r2SCAN+SOC predicts that CsKLi$_2$ZrSe$_4$ (#3) has a volume of 31.0 Å³ per atom.
HSE gives Ti4Si3GeS4 (I-42m) a density of states within about 0.4 eV of the Fermi level of 0.178 states/eV per atom.
LDA gives RbAgCl$_2$ (#129) (remark: doubtful: the cell is unstable against strain in DFT) an elastic constant C11 of 20.85 GPa, an elastic constant C12 of 39.15 GPa, an elastic constant C13 of 16.67 GPa, an elastic constant C33 of 52.12 GPa and an elastic constant C44 of 3.72 GPa.
HSE06+D3 gives Al2S2ClBr (Cm) (-1.2% biaxial strain in the (010) plane) a calculated smallest direct gap of 4.461 eV, an energy relative to the unstrained cell of 0.560 meV/atom and a mean in-plane stress, positive in tension of -0.235 GPa.
LDA predicts that Ge$_5$SSe$_2$Te$_2$ (#160) has a volume of 22.7 Å³ per atom.
GGA-PBEsol gives AlNb$_4$ (#87) (on the lattice of AlW4) a lowest optical phonon at the zone centre (negative if imaginary) of 143.2 cm⁻¹.
vdW-DF3-opt1 predicts that Au$_3$PSe$_4$ (#31) (remark: doubtful: it includes the strain energy of another functional's geometry) has a formation energy of 0.09 eV per atom.
HISS+SOC gives Y2IrNi3 (R-3m) a lowest optical phonon at the zone centre (negative if imaginary) of 100.4 cm⁻¹.